Task: estimate the r2SCAN result for orthorhombic K2MnSe2 (space group Ibam).
Answer: stabilisation energy of spiral magnetic order with respect to the lowest-energy collinear order 0.0 meV per magnetic atom, spin-spiral rotation angle per unit length 0 ° per nm, canting angle from collinear alignment of the spin spiral's closest spins that rotate relative to each other 0.00 deg and portion of the energy cost of twisting the magnetic order offset by frustrated couplings 100 %